Computed values

Task: estimate the PBE result for WRuO4 (Cmmm).
Answer: electronic density of states near the Fermi level (within about 0.2 eV) 0.481 states/eV per atom, G_VRH 105.7 GPa and E_Hill 278.8 GPa

Task: estimate the BLYP result for SrPbHfTiO6 (Pmmm).
Answer: CBM effective mass 0.72 m0

Task: estimate the PBE result for the (001) surface of MoSi2-type Ti2Zn (I4/mmm) (10.7 Å film).
Answer: computed band-gap energy 0.00 eV

Task: estimate the LDA result for the (10-10) facet of rhombohedral MnNb (R-3m) (6.0 Å film) (remark: doubtful).
Answer: electronic density of states near the Fermi level (within about 0.2 eV) 1.282 states/eV per atom

Task: estimate the PBE result for hexagonal SnLiNa2 (P6_3/mmc) (remark: without LO-TO splitting).
Answer: highest Γ-point phonon frequency 286 cm-1

Q: What does HSE06@PBE give for the (100) facet of tetragonal ordered Ge0.5Si0.5O2 (P-42_1m) (8.7 Å film)?
A: The computed E_g (direct) is 4.605 eV.

Q: What does r2SCAN give for rhombohedral Zr3Al4C6 (R-3m)?
A: The electronic density of states near the Fermi level (within about 0.4 eV) is 0.138 states/eV per atom.

Task: estimate the PBEsol result for a neutral Cd-site vacancy (V_Cd) in orthorhombic CdYCsSe3 (Cmcm) (36-atom cell).
Answer: avg. 1NN radial relaxation around the defect (+ outward, − inward) -0.278 Å and largest atomic shift in the host crystal 0.353 Å